Compound & Symmetry & System & Functional & Remark & Result \\
\hline
sinoite (disilicon dinitride oxide) & - & vanadium-for-Si substitution, charge 0, spin 1/2, about C1 symmetry, nucleus: Si with 1 O at 1.62 Å and 3 N at 1.71 to 1.73 Å, 3.07 Å from the atom with the most spin & PBEsol on HSE06 geometries & - & spin density integrated over the atom's Voronoi cell 0.004 electrons \\
4H-SiC & P63mc & Cl on C's site next to interstitial F, 4H polytype, charge -1, spin 1/2, on the hexagonal site of C, about C1 symmetry, nucleus: Si with 3 C at 1.83 to 1.84 Å, 1 Cl at 2.53 Å and 2 Si at 2.64 Å, with the most spin & PBEsol on HSE06 geometries & - & spin density integrated over the atom's Voronoi cell 0.223 electrons \\
orthorhombic hafnium oxide (HfO$_2$) & Pca2$_1$ & Ti$_{\mathrm{Hf}}$-F$_{\mathrm{O}}$ complex, charge +2, spin 1/2, on the O site with 3 Hf at a mean 2.10 Å, about C1 symmetry, nucleus: Hf with 7 O at 2.11 to 2.22 Å, 2.16 Å from the atom with the most spin & HSE06 & the electron may be partly the host's own & spin density integrated over the atom's Voronoi cell -0.007 electrons; atomic p spin population ρ$_p$ (PAW sphere) -0.001 electrons; N$_d$↑ − N$_d$↓ in the atom's PAW sphere -0.006 electrons \\
β-gallium oxide & - & Ge$_{\mathrm{Ga}}$-Fe$_{\mathrm{Ga}}$ complex, charge 0, spin 2, on the Ga site with 4 O at a mean 1.84 Å and the Ga site with 6 O at a mean 2.00 Å, about C1 symmetry, nucleus: Fe with 6 O at 2.00 to 2.20 Å, part of the defect and with the most spin & PBEsol on HSE06 geometries & - & spin density integrated over the atom's Voronoi cell 3.674 electrons \\
zinc-blende gallium phosphide & F$\bar{4}$3m & point defect As$_{\mathrm{Ga}}$, charge -1, spin 1/2, about C3v symmetry, nucleus: Ga with 4 P at 2.35 to 2.37 Å, 3.14 Å from the atom with the most spin, mean of 3 alike & PBEsol on HSE06 geometries & a mean over unlike nuclei or directions & spin density integrated over the atom's Voronoi cell 0.012 electrons \\
monoclinic IGZO (InGaZnO$_4$) & P2/m & point defect Au$_{\mathrm{Ga}}$, Ga and Zn ordered in rows, charge -1, spin 1/2, about Cs symmetry, nucleus: Au with 5 O at 2.07 to 2.35 Å, part of the defect and with the most spin & r²SCAN on HSE06 geometries & - & spin density integrated over the atom's Voronoi cell 0.494 electrons \\
rutile tin dioxide & - & point defect Cd$_{\mathrm{Sn}}$, charge -1, spin 1/2, about C2h symmetry, nucleus: Sn with 6 O at 2.04 to 2.07 Å, 2.04 Å from the atom with the most spin, mean of 2 alike & DD-PBE0 on HSE06 geometries & - & spin density integrated over the atom's Voronoi cell -0.001 electrons \\
zinc-blende GaAs & F-43m & Cr on Ga's site, charge 0, spin 3/2, about C3v symmetry, nucleus: Cr with 4 As at 2.46 to 2.47 Å, part of the defect and with the most spin & DD-PBE0 on HSE06 geometries & - & spin density integrated over the atom's Voronoi cell 3.386 electrons \\
diamond cubic Si & Fd-3m & Au on Si's site next to interstitial Na, charge +1, spin 1/2, about Cs symmetry, nucleus: Si with 4 Si at 2.35 to 2.47 Å and 1 Na at 2.77 Å, 4.46 Å from the atom with the most spin, mean of 2 alike & DD-PBE0 on HSE06 geometries & the ground state is unsure & spin density integrated over the atom's Voronoi cell 0.016 electrons \\
ordered Hf$_{0.5}$Zr$_{0.5}$O$_2$ & Pc & Y$_{\mathrm{Hf}}$-La$_{\mathrm{Zr}}$ complex, polar orthorhombic phase, Hf and Zr in alternate (001) planes, charge -1, spin 1/2, about C1 symmetry, nucleus: Y with 7 O at 2.19 to 2.31 Å, part of the defect, 4.5 Å from the atom with the most spin & PBEsol on HSE06 geometries & this charge is never the stable one & spin density integrated over the atom's Voronoi cell 0.000 electrons \\
wurtzite aluminum nitride & - & point defect Se$_{\mathrm{N}}$, charge 0, spin 1/2, about Cs symmetry, nucleus: Al with 4 N at 1.86 to 1.90 Å, 4.96 Å from the atom with the most spin, mean of 2 alike & r²SCAN on HSE06 geometries & - & spin density integrated over the atom's Voronoi cell 0.011 electrons \\
hexagonal lanthanum oxide & P$\bar{3}$m1 & Va$_{\mathrm{O}}$-N$_{\mathrm{O}}$ complex, charge 0, spin 1/2, on the O site with 6 La at a mean 2.73 Å and the O site with 4 La at a mean 2.39 Å, about Cs symmetry, nucleus: La with 6 O at 2.30 to 2.74 Å, 5.66 Å from the atom with the most spin & HSE06 & - & spin density integrated over the atom's Voronoi cell 0.109 electrons; s contribution to the site's PAW-sphere spin magnetisation 0.002 electrons; atomic p spin population ρ$_p$ (PAW sphere) 0.008 electrons; N$_d$↑ − N$_d$↓ in the atom's PAW sphere 0.013 electrons; f component of the site's PAW-sphere spin magnetisation 0.005 electrons \\
cubic yttrium oxide & Ia$\bar{3}$ & H$_{\mathrm{i}}$-F$_{\mathrm{O}}$ complex, charge -1, spin 1/2, about C1 symmetry, nucleus: Y with 6 O at 2.25 to 2.38 Å, 3.75 Å from the atom with the most spin & DD-PBE0 on HSE06 geometries & - & spin density integrated over the atom's Voronoi cell 0.127 electrons \\
zinc-blende InP & F-43m & vacancy of In next to interstitial H, charge -1, spin 1/2, about Cs symmetry, nucleus: In with 4 P at 2.55 to 2.57 Å, 2.56 Å from the atom with the most spin & PBEsol on HSE06 geometries & - & spin density integrated over the atom's Voronoi cell 0.004 electrons \\
baddeleyite (zirconia) & - & H$_{\mathrm{i}}$-La$_{\mathrm{Zr}}$ complex, charge -1, spin 1/2, about C1 symmetry, nucleus: Zr with 7 O at 2.06 to 2.28 Å, 3.58 Å from the atom with the most spin & HSE06 & this charge is never the stable one & spin density integrated over the atom's Voronoi cell 0.013 electrons; s contribution to the site's PAW-sphere spin magnetisation 0.003 electrons; N$_d$↑ − N$_d$↓ in the atom's PAW sphere 0.010 electrons \\
α-Al2O3 & R-3c & F on O's site next to Zr on Al's site, charge -1, spin 1/2, about C1 symmetry, nucleus: Zr with 5 O at 2.06 to 2.37 Å and 1 F at 2.11 Å, part of the defect and with the most spin & PBEsol on HSE06 geometries & - & spin density integrated over the atom's Voronoi cell 0.543 electrons \\